{"compound": "NbGe", "system": "film with its surfaces parallel to the (001) planes, ca. 10 Å thick, outermost niobium exchanged for titanium", "method": "HSE06", "mean density of states in a window of roughly ±0.2 eV centred on EF [states/eV per atom]": 0.400}
{"compound": "CuFeSb(100) surface", "space_group": "P4/nmm", "system": "3.8 Å thick layer", "method": "r2SCAN", "mean density of states in a window of roughly ±0.2 eV centred on EF [states/eV per atom]": 0.512, "spin polarisation in the vicinity of the Fermi level [%]": -22.03, "largest on-site spin moment [Bohr magnetons]": 3.074}
{"compound": "V3W5(110) surface", "space_group": "P4/mmm", "system": "10.9 Å thick layer", "method": "r2SCAN+SOC", "mean density of states in a window of roughly ±0.2 eV centred on EF [states/eV per atom]": 0.678}
{"compound": "HfTaCN(11-20) surface", "space_group": "R-3m", "system": "4.8 Å thick layer", "method": "PBEsol", "remark": "doubtful", "mean density of states in a window of roughly ±0.2 eV centred on EF [states/eV per atom]": 0.541}
{"compound": "LaAu2GaSi", "space_group": "P4/nmm", "system": "(100) surface, 6.5 Å film", "method": "BLYP", "remark": "doubtful", "mean density of states in a window of roughly ±0.2 eV centred on EF [states/eV per atom]": 0.459}
{"compound": "HfNb2VN4(11-20) surface", "space_group": "P3m1", "system": "5.9 Å thick layer", "method": "PBEsol", "mean density of states in a window of roughly ±0.2 eV centred on EF [states/eV per atom]": 0.657, "spin polarisation in the vicinity of the Fermi level [%]": 11.30, "largest on-site spin moment [Bohr magnetons]": 0.562}
{"compound": "AgInBi", "space_group": "F-43m", "system": "(110) surface, 7.2 Å film", "method": "r2SCAN+SOC", "remark": "doubtful", "mean density of states in a window of roughly ±0.2 eV centred on EF [states/eV per atom]": 0.399}
{"compound": "MgRh2Si", "space_group": "Cmcm", "system": "(001) surface, 7.0 Å film", "method": "r2SCAN+rVV10", "mean density of states in a window of roughly ±0.2 eV centred on EF [states/eV per atom]": 0.418}